Computed values

Crystal; Symmetry; Functional; Net magnetic moment [μB per atom]
hexagonal Y5Si3; P63/mcm; DFT-r2SCAN; 0.0